CeAu4Si2 (cerium gold silicide) (Cmmm) (biaxial ε∥ = -3%, (100) plane) was studied in PBE, where its lattice parameter along the a axis equals 4.521 Å, its length of lattice vector b equals 13.55 Å, its c equals 4.239 Å, its crystallographic density Dx equals 12.59 g/cm3, its average nearest-neighbor distance equals 2.539 Å and its minimum distance from Si to its nearest neighbors equals 2.305 Å. Within PET-MAD-S 1.6 (machine-learned potential), ordered Hf0.75Zr0.25N (Cmmm) (at 1.5 gigapascals) is found to have a volume per atom of 11.7 Å3/atom. NiAs-type vanadium monophosphide was studied in WC, where its density of electronic states g(E) within roughly 0.2 eV on either side of the Fermi level equals 0.649 states/eV per atom and its avg. Fermi velocity vF equals 2.347 10⁵ m/s. Mn2SeTe (P2/m) (-3% uniaxial strain along [001]) was studied in PET-OMat-S (machine-learned potential), where its volume per atom equals 21.9 Å3/atom. Within PBE, NbScSrBaO6 (P4/nmm) (-3.6% [110] uniaxial strain, lateral dimensions fixed) is found to have an average nearest-neighbor distance of 2.137 Å, a minimum distance from Ba to its nearest neighbors of 2.784 Å and a distance from Ba to its farthest first-shell neighbor of 3.008 Å. Within PBEsol, Ba2HfTiO6 (Fm-3m) (remark: doubtful) is found to have an average Hf-site bond length (6 nearest neighbors) of 2.081 Å. Within r2SCAN, 3C-carborundum (F-43m) (remark: doubtful: it includes the strain energy of another functional's geometry) is found to have a formation energy from the elements of -0.36 eV per atom. In the lab, it shows a formation enthalpy of -65.3 kJ/mol (β, cubic, 298 K). Within MACE-MPA-0+D3(BJ) (machine-learned potential), Cd5ZnO6 (cadmium zinc oxide) (P-3m1) (at 20 gigapascals) is found to have a volume per atom of 11.4 Å3/atom.